Calculated properties

With r²SCAN, we obtain for an interstitial P atom in NbAl3 [I4/mmm, #139] (most stable site, P next to 5 Al and 3 Nb, host Al displaced off the lattice sites) a d_min(P-Al) of 2.15 Å, a d_min(P-Nb) of 2.60 Å and an off-center displacement of P from the vacancy at the nearest ideal Al site of 1.24 Å.

With r²SCAN, we obtain for an interstitial P atom in TiAlN2 [I41/amd, #141] (another low site, P takes a site of N and pushes that atom out, P next to 3 Al and 3 Ti and 2 N, host N displaced off the lattice sites, 0.08 Å from the nearest ideal N site) a d_min(P-Al) of 2.23 Å, a d_min(P-Ti) of 2.23 Å and a d_min(P-N) of 2.81 Å.